Simulation summary

- (100)-oriented Sc3AsTe surface [P21/m], 12.8 Å film: HSE06 (remark: doubtful: it includes the strain energy of another functional's geometry) surface energy per unit area 0.95 J m⁻²
- Sc5Fe intermetallic [C2/m], (110) face, 12.2 Å film: r2SCAN+rVV10 surface energy per unit area 1.74 J m⁻²
- ScRuNiSi2 (scandium ruthenium nickel silicide) [I-4m2], (100) face, 11.5 Å film: SevenNet-0 (machine-learned potential) surface energy per unit area 1.57 J m⁻²
- Mg2Cd3S2Se3 [Cm], (010) surface, 4.2 Å film: MS-B86bl (remark: doubtful: it includes the strain energy of another functional's geometry) surface energy per unit area 0.26 J m⁻²
- Nb2WMo intermetallic [Fm-3m], (110) face, 9.0 Å film: BEEF-vdW (remark: doubtful: it includes the strain energy of another functional's geometry) surface energy per unit area 2.74 J m⁻²
- Ba2SrAu6 intermetallic [P6/mmm], (10-10) face, 7.1 Å film: HISS (remark: doubtful: it includes the strain energy of another functional's geometry) surface energy per unit area 0.69 J m⁻²
- Ir4InSe8 [F-43m], (001) surface, 5.3 Å film: PBEsol surface energy per unit area 0.46 J m⁻²
- BaMg2AgZn intermetallic [I4mm], (100) face, 9.1 Å film: PET-MAD-S 1.6 (machine-learned potential) surface energy per unit area 0.69 J m⁻²
- (001)-oriented iron metagermanate clinopyroxene surface, 10.0 Å film: PET-OMat-S (machine-learned potential) surface energy per unit area 0.99 J m⁻²
- BaMgS2 (barium magnesium sulfide) [Pmmn], (010) face, 12.5 Å film: r2SCAN+D4+SOC (remark: doubtful: it includes the strain energy of another functional's geometry) surface energy per unit area 0.62 J m⁻²
- (010)-oriented AgGeSiP3 surface [Cm], 7.5 Å film: r2SCAN+SOC (remark: doubtful: it includes the strain energy of another functional's geometry) surface energy per unit area 0.69 J m⁻²
- (010)-oriented Cd2Pb4S3Se3 surface [C2/m], 12.4 Å film: PBEsol surface energy per unit area 0.36 J m⁻²
- V3Zn2N (vanadium zinc nitride) [P4132], (001) face, 8.1 Å film: AM05 (remark: doubtful: it includes the strain energy of another functional's geometry) surface energy per unit area 3.36 J m⁻²
- ZnWN2 (zinc tungsten nitride) [P63/mmc], (11-20) face, 7.2 Å film: HSE06 surface energy per unit area 2.81 J m⁻²
- Ba6NO3F2 [C2/m], (010) surface, 17.6 Å film: vdW-DF-C09 (remark: doubtful: it includes the strain energy of another functional's geometry) surface energy per unit area 0.83 J m⁻²
- Ti5VGa6 intermetallic [Immm], (001) face, 5.8 Å film: PBEsol surface energy per unit area 1.65 J m⁻²
- BaIrRhB2 (barium iridium rhodium boride) [I-4m2], (100) face, 5.8 Å film: r2SCAN surface energy per unit area 1.63 J m⁻²
- AuSn4Sb [C2/c], (110) surface, 11.4 Å film: PET-OMAD-S (machine-learned potential) surface energy per unit area 0.34 J m⁻²
- HfV6Ge6 (hafnium vanadium germanide) [P6/mmm], (10-11) face, 7.8 Å film: PBEsol surface energy per unit area 2.09 J m⁻²
- BaGa2Ge2 (barium gallium germanide) [Cmcm], (110) face, 12.2 Å film: r2SCAN+D3(BJ)+SOC (remark: doubtful: it includes the strain energy of another functional's geometry) surface energy per unit area 0.97 J m⁻²
- Ca4YSe5 (calcium yttrium selenide) [I4/m], (110) face, 13.0 Å film: SevenNet-0 (machine-learned potential) surface energy per unit area 0.41 J m⁻²
- (10-10)-oriented Ni3Sn-type InTi3 surface, 5.1 Å film: PBEsol surface energy per unit area 1.75 J m⁻²
- CoPt intermetallic [R3m], (11-20) face, 5.3 Å film: PET-OMat-S (machine-learned potential) surface energy per unit area 2.11 J m⁻²
- MgHfSb [P4/nmm], (001) surface, 14.7 Å film: PBEsol surface energy per unit area 0.63 J m⁻²